Simulation summary

According to r2SCAN, a free-standing 0.73 nm thick (100) film of PtAl in P213 (6 atomic layers, both faces Al/Pt-terminated and cut 0.92 Å above the next Al/Pt layer, with 4.2 Cl atoms/nm² adsorbed in an ordered layer on the top face, 300 K, current along the more conductive in-plane <100> axis, by projection on atomic spheres) has a share of the ballistic conductance (on the adsorbed Cl) of 2.9 %, a share of the ballistic conductance (layer 1 from the top, Al/Pt) of 17.0 %, a share of the ballistic conductance (layer 2 from the top, Al/Pt) of 18.8 %, a share of the ballistic conductance (layer 3 from the top, Al/Pt) of 15.4 %, a share of the ballistic conductance (layer 4 from the top, Al/Pt) of 13.5 % and a share of the ballistic conductance (layer 5 from the top, Al/Pt) of 17.5 %. According to r2SCAN, a free-standing 1.86 nm thick (110) film of CoSi in P213 (36 atomic layers, both faces Si-terminated and cut 0.58 Å above the next Co/Si layer, 300 K, current along [001], by projection on atomic spheres) (remark: magnetic here, unlike the bulk, perhaps spuriously; functionals differ widely on its moments) has a share of the ballistic conductance (layer 25 from the top, Si) of 0.2 %, a share of the ballistic conductance (layer 26 from the top, Co/Si) of 4.5 %, a share of the ballistic conductance (layer 27 from the top, Co) of 4.1 %, a share of the ballistic conductance (layer 28 from the top, Co) of 4.5 %, a share of the ballistic conductance (layer 29 from the top, Co/Si) of 3.8 % and a share of the ballistic conductance (layer 30 from the top, Si) of 0.2 %. According to r2SCAN, a free-standing (0001) nanofilm (thickness 3.11 nm) of intermetallic Pt2Al3 in P-3m1 (atomic layers: 30, termination: Al on Pt (both surfaces), as-cut outer layer spacing: 0.97 Å, temperature: 300 K, current direction: [11-20], projection: atomic spheres) has a share of the ballistic conductance (layer 1 from the top, Al) of 1.3 %, a share of the ballistic conductance (layer 2 from the top, Pt) of 6.6 %, a share of the ballistic conductance (layer 3 from the top, Al) of 1.1 %, a share of the ballistic conductance (layer 4 from the top, Pt) of 6.2 %, a share of the ballistic conductance (layer 5 from the top, Al) of 0.8 % and a share of the ballistic conductance (layer 6 from the top, Al) of 1.0 %. According to PBEsol, a free-standing (0001) nanofilm (thickness 1.19 nm) of Co in P6_3/mmc (6-atomic-layer slab, ordered Cl adsorption on the top side at 9.6 × 10¹⁴ atoms/cm², conduction along [11-20] at 300 K, site-projected within atomic spheres) (remark: the adsorbed atoms are so close that they probably repel and overlap) has a share of the ballistic conductance (on the adsorbed Cl) of 3.6 %, a share of the ballistic conductance (layer 1 from the top) of 17.5 %, a share of the ballistic conductance (layer 2 from the top) of 13.8 %, a share of the ballistic conductance (layer 3 from the top) of 15.2 %, a share of the ballistic conductance (layer 4 from the top) of 17.3 % and a share of the ballistic conductance (layer 5 from the top) of 13.9 %. According to r2SCAN, a free-standing (110) nanofilm (thickness 0.83 nm) of hafnium silicide HfSi2 in Cmcm (14 atomic planes, both surfaces truncated at the Si plane 0.38 Å above the next Si plane, current in the [001] direction at 300 K, site-projected within atomic spheres) has a share of the ballistic conductance (layer 7 from the top, Si) of 1.6 %. At the r2SCAN level, a free-standing (110) nanofilm (thickness 2.94 nm) of molybdenum silicide MoSi2 in I4/mmm (13-atomic-layer slab, ordered O adsorption on the top side at 5.6 × 10¹⁴ atoms/cm², conduction along [1-1-1] at 300 K, site-projected within atomic spheres) shows a share of the ballistic conductance (layer 12 from the top, Mo/Si) of 5.9 % and a share of the ballistic conductance (layer 13 from the top, Mo/Si) of 28.5 %.